DFT results

Formula  Functional  Remark  Cahill minimum lattice thermal conductivity at 300 K [W/mK]  High-T Cahill-Watson-Pohl minimum thermal conductivity [W/mK]  Longitudinal sound velocity [km s⁻¹]  Shear wave speed [km s⁻¹]
a-In0.72Zn0.17Al0.11O1.415  r2SCAN+rVV10  a learned potential made the glass  0.91  1.0  5.05  2.51
a-As42Se19Te39  r2SCAN+rVV10  a learned potential made the glass; its conductivities tend to be high  0.25  0.26  2.22  1.18
a-Ga0.62Zn0.38O1.31  r2SCAN+rVV10  a learned potential made the glass  0.96  1.1  5.04  2.63
a-Si0.52B0.25Zr0.23O1.875  r2SCAN+rVV10  a learned potential made the glass  0.95  1.1  5.16  2.87
a-Zn0.5Ge0.28W0.17Al0.05O1.645  r2SCAN+rVV10  a learned potential made the glass  0.80  0.86  4.13  2.24
amorphous La62Hf38 oxynitride with 10% N  r2SCAN+rVV10  a learned potential made the glass  0.72  0.77  4.27  2.19
a-Ge25Sb45Se14Te16  r2SCAN+rVV10  a learned potential made the glass; its conductivities tend to be high  0.31  0.32  2.68  1.47
a-Hf0.4Si0.34Al0.26OxNy (N/(N+O) = 0.5)  r2SCAN+rVV10  a learned potential made the glass  1.1  1.3  5.94  3.22
a-Mg0.36Al0.35Hf0.29O1.465  r2SCAN+rVV10  a learned potential made the glass  1.1  1.4  5.95  3.22
amorphous In47Zn27W16Ga10 oxide  r2SCAN+rVV10  a learned potential made the glass  0.82  0.90  4.52  2.21
a-Ge17S83  r2SCAN+rVV10  a learned potential made the glass; its conductivities tend to be high  0.31  0.31  2.44  1.35
a-Ge25Se35Te40  r2SCAN+rVV10  a learned potential made the glass; its conductivities tend to be high  0.24  0.24  2.14  1.18